First-principles data

With HSE06+D3(BJ), we obtain for a neutral Zr-on-Sn antisite defect (site 3 of 4) in S4Se6Sn4Zr (space group P3m1) (periodic cell with 45 atoms) a theoretical widest gap in the density of states around EF of 1.074 eV and a theoretical occupied-unoccupied gap of 1.074 eV.
Calculations on a neutral S-on-Te antisite defect (site 2 of 2) in Pb4SSeTe2 (space group P2/m) (periodic cell with 32 atoms) with r2SCAN yield a theoretical widest gap in the density of states around EF of 0.827 eV and a theoretical occupied-unoccupied gap of 0.827 eV.
With B1WC, we obtain for a substitutional S impurity at the F site (site 1 of 2) in F4HLi5 (space group R-3m) (site fraction 1/16) a theoretical widest gap in the density of states around EF of 4.599 eV, a theoretical occupied-unoccupied gap of 0.000 eV, a net spin magnetization integrated over the cell of 1 μB and a largest atomic spin magnetic moment of 0.450 μB.
With r2SCAN, we obtain for C substituting for O (6-fold site) in Ba3SrTa2O9 (space group P-3m1) (3.7% C) a theoretical widest gap in the density of states around EF of 1.473 eV and a theoretical occupied-unoccupied gap of 1.473 eV.
Calculations on ordered Cd0.125Zn0.875S (space group Pm) with HSE06 yield a theoretical widest gap in the density of states around EF of 3.117 eV and a theoretical occupied-unoccupied gap of 3.117 eV.
Calculations on a neutral Al vacancy (site 1 of 2) in ordered Ga0.625Al0.375P (space group Pmm2) (periodic cell with 32 atoms) with mBEEF yield a theoretical widest gap in the density of states around EF of 1.581 eV and a theoretical occupied-unoccupied gap of 0.000 eV.
With r²SCAN+rVV10, we obtain for Cd substituting for K in KNbO3 (space group Amm2) (1 in 6) a theoretical widest gap in the density of states around EF of 2.239 eV and a theoretical occupied-unoccupied gap of 0.000 eV.
With HSE06, we obtain for B substituting for N (site 1 of 2) in IrN2 (space group P21/c) (1 in 24) (remark: doubtful: the cell isn't fully relaxed) a theoretical widest gap in the density of states around EF of 0.830 eV and a theoretical occupied-unoccupied gap of 0.830 eV.
With HSE06, we obtain for a substitutional Bi impurity at the Sb site in As3SbSi2Zn2 (space group C2) (site fraction 1/4) a theoretical widest gap in the density of states around EF of 1.330 eV and a theoretical occupied-unoccupied gap of 1.330 eV.
Calculations on H6RuYb2 (space group Fm-3m) with DD-PBE0 (remark: 4f levels left out) yield a theoretical widest gap in the density of states around EF of 4.315 eV and a theoretical occupied-unoccupied gap of 4.315 eV.
With r²SCAN+D3(BJ), we obtain for Bi substituting for Hg in HgZn3Se4 (space group Pmn21) (1 in 4) a theoretical widest gap in the density of states around EF of 1.342 eV and a theoretical occupied-unoccupied gap of 0.000 eV.
Calculations on CsIrS2 (space group P63/mmc) with AK13 yield a theoretical widest gap in the density of states around EF of 1.877 eV and a theoretical occupied-unoccupied gap of 1.877 eV.